r2SCAN with spin-orbit coupling in second variation run on Mn2NI in R-3m finished: orbital contribution μL to the moment of the most magnetic atom in r²SCAN = 0.002 μB
DFT (r2SCAN) run on Cu2Ni5O8 in Immm finished: cell volume per atom = 9.5 Å³ per atom
DFT (r2SCAN) run on LuPdGa in P-62m finished: N(EF) divided by the mean N(E) on the fuller side = 1.39, average electronic DOS on the fuller side of EF = 0.49 per eV per atom
r2SCAN+rVV10 run on TlScAlF7 in P-1 finished: magnetic moment = 0.00 μ_B/atom
hybrid DFT (HSE06) run on FeGaAs2O8 in P2/m finished: HSE06 band gap reduction on ferromagnetic spin alignment = 0.24 eV, HSE06 energy gap of the FM spin configuration = 1.95 eV
DFT (r2SCAN) run on Tl2MgO4 in Imma finished: magnetic moment = 0.00 μ_B/atom
hybrid DFT (HSE06) run on CsAcHgTe3 in Cmcm finished: theoretical lowest direct bandgap = 1.83 eV
DFT-PBE run on brucite-type CaO2H2 finished: mass density = 2.16 g cm⁻³, crystal binding energy relative to isolated atoms = 4.42 eV per atom; vs experiment: density = 2.24 g/cm³ (293 K), cohesive energy = 2097.9 kJ/mol (298 K, enthalpy of atomisation at 298.15 K)
hybrid DFT (HSE06) run on ordered Na0.5Li0.5MgF3 in R3 finished: theoretical lowest direct bandgap = 9.61 eV
r2SCAN+rVV10 run on Pt2CuZn in I4/mmm finished: formation energy per atom = -0.42 eV per atom
DFT (r2SCAN) run on Na2SnF6 (sodium hexafluorostannate) in Fddd finished: formation energy per atom = -2.91 eV per atom
DFT (r2SCAN) run on GdSBr in P2_1/c finished: formation energy per atom = -2.27 eV per atom
DFT-PBE run on Sb2O3 in I213 finished: magnetic moment = 0.00 μ_B/atom
r2SCAN+U run on NiIn2GaO6 in Amm2 finished: magnetic moment = 0.00 μ_B/atom
r2SCAN+rVV10 run on CsFeO2 in C2/c finished: theoretical band-gap energy = 2.12 eV
DFT (r2SCAN) run on Li2US3 in C2/m (remark: the magnetic order is undecided) finished: site magnetic moment (max.) = 1.91 μB, magnetization = 0.19 T, unsigned degree of spin polarisation at EF = 100 %, energy gain of the FM state over the most stable alternative spin configuration = 1 meV per magnetic atom
r2SCAN+rVV10 run on Ba2PH in R-3m finished: formation energy per atom = -0.99 eV per atom
r2SCAN+rVV10 run on Tl2HgO2 in C2/m finished: elastic shear modulus = 11 GPa, Young modulus = 29 GPa
r2SCAN+rVV10 run on CS3Cl4 in P-1 finished: theoretical band-gap energy = 2.67 eV
DFT (r2SCAN) run on URh2As2 in P4/nmm finished: mass density = 10.96 g cm⁻³, energy above the lowest-energy combination of other phases = 19 meV per atom, crystal binding energy relative to isolated atoms = 5.20 eV per atom, electronic DOS g(EF) = 0.72 per eV per atom
DFT-PBE run on erniggliite (Tl2SnAs2S6) finished: mass density = 4.85 g cm⁻³, energy above the lowest-energy combination of other phases = -10 meV per atom, crystal binding energy relative to isolated atoms = 3.18 eV per atom; vs experiment: density = 5.24 g/cm³ (erniggliite, X-ray density)
DFT (r2SCAN) run on Cs3(OH)3·2H2O in Amm2 finished: mass density = 3.80 g cm⁻³, energy above the lowest-energy combination of other phases = 12 meV per atom, crystal binding energy relative to isolated atoms = 3.48 eV per atom
r2SCAN+rVV10 run on NaLaS2 (sodium lanthanum sulfide) in P6_3/mmc finished: formation energy per atom = -2.10 eV per atom
r2SCAN+rVV10 run on CmWO3N in Cc, species: N2, start: crystal (remark: the crystal is unstable) finished: decomposition energy per N2 released = -0.71 eV per molecule
the filling of voids (a learned potential's choice of filling) run on MnCr2O8 in P-1, element: Li finished: number of Li atoms inserted per formula unit = 1
r2SCAN+U run on W2Cl6F in P42/mmc finished: mass density = 4.21 g cm⁻³
r2SCAN+rVV10 run on KNb2O4 in Pmm2 finished: site magnetic moment (max.) = 0.10 μB, magnetization = 0.04 T, unsigned degree of spin polarisation at EF = 41 %, energy gain of the FM state over the most stable alternative spin configuration = 13 meV per magnetic atom
DD-r2SCANH with spin-orbit coupling run on PbPtF6 in R-3 finished: bandgap difference (lowest direct − fundamental, DD-r2SCANH) = 0.49 eV
DFT (r2SCAN) run on RbSbF6 (rubidium hexafluoroantimonate) in R-3 finished: formation energy per atom = -2.79 eV per atom
rev-vdW-DF2 run on ordered GeSe0.5S0.5 in Pmc2_1 finished: cell volume per atom = 22.6 Å³ per atom
DFT (r2SCAN) run on V2NiB2 in Immm finished: cell volume per atom = 9.3 Å³ per atom
the Bethe-Salpeter equation (on r2SCAN's bands, from HSE06's gap) run on LuBr3 (lutetium(III) bromide) in R-3, gap: HSE06 finished: first bright exciton energy (based on the HSE06 gap) = 4.50 eV